r2SCAN+rVV10 run on ClF6O2Ru in P2/c finished: mean Bader charge (Ru) = 2.54 e, mean Bader charge (Cl) = 2.46 e, mean Bader charge (O) = -0.85 e, mean Bader charge (F) = -0.55 e
r2SCAN meta-GGA run on Au3PSr2 in Fmmm finished: formation energy = -0.88 eV/atom
r2SCAN meta-GGA run on AgCLa2Mn in P4/mmm finished: largest spin moment within a sphere = 3.01 μB
r2SCAN meta-GGA run on CsLiS2Zn in I-4m2 finished: quadrupole coupling size (Li) = 0.020 MHz, highest NQR line (Li) = 0.010 MHz, field gradient Vzz (Zn) = 2.56 ×10²¹ V/m², field gradient's asymmetry (Zn) = 0.00, quadrupole coupling size (Zn) = 7.55 MHz, highest NQR line (Zn) = 2.27 MHz
r2SCAN meta-GGA run on Sc4Cu3Al in P4/mmm finished: interband ε2 (0.5 eV) = 71, interband ε2 (0.75 eV) = 24, interband ε2 (1 eV) = 13, interband ε2 (1.25 eV) = 12, interband ε2 (1.5 eV) = 12, interband ε2 (2 eV) = 11
r2SCAN+U run on CuO6SbTe in P-31c finished: volume = 12.3 Å³/atom
r2SCAN+rVV10 run on AsBaOSn in P63mc finished: electrons per atom (filled shells, As 4s) = 1.7, band centre from the Fermi level (filled shells, As 4s) = -11.04 eV, electrons per atom (filled shells, As 4p) = 3.9, band centre from the Fermi level (filled shells, As 4p) = -3.15 eV, electrons per atom (filled shells, O 2p) = 5.1, band centre from the Fermi level (filled shells, O 2p) = -3.86 eV
r2SCAN meta-GGA run on VCrNi14 in P4/mmm finished: resistivity times mean free path along worst axis = 13.9 ×10⁻¹⁶ Ω m², spin polarisation of current = 14 %
r2SCAN meta-GGA run on AlHfZn2 in P4/mmm finished: bulk modulus = 115 GPa
r2SCAN meta-GGA run on O6Ta2Ti in C2/m finished: mean spins with what they induce (Ti) = 0.80 μB
r2SCAN meta-GGA run on CaCuLaPt in Amm2 finished: elastic constant (C44) = 24.4 GPa, elastic constant (C55) = 27.3 GPa, elastic constant (C66) = 22.2 GPa
r2SCAN meta-GGA run on Cu2La3Pd3 in Cmcm finished: electrons per atom (filled shells, Cu 3d) = 9.7, band centre from the Fermi level (filled shells, Cu 3d) = -2.96 eV
r2SCAN meta-GGA run on BiO8Pt3 in P63mc finished: resistivity times mean free path along worst axis = 298 ×10⁻¹⁶ Ω m²
HSE06 hybrid DFT run on CoF4Sr in I4/mcm finished: calculated band gap = 4.98 eV
r2SCAN meta-GGA run on Gd2Ti2O7 (gadolinium titanate) in Cmc21 finished: magnetic moment = 0.64 μB/atom
r2SCAN meta-GGA run on SnTaY in P4/nmm finished: plasma frequency = 3.29 eV, rms Fermi velocity = 5.05 ×10⁵ m/s, resistivity times mean free path = 24.7 ×10⁻¹⁶ Ω m², lowest plasma frequency = 2.03 eV, highest plasma frequency = 3.77 eV, resistivity times mean free path along best axis = 19.8 ×10⁻¹⁶ Ω m²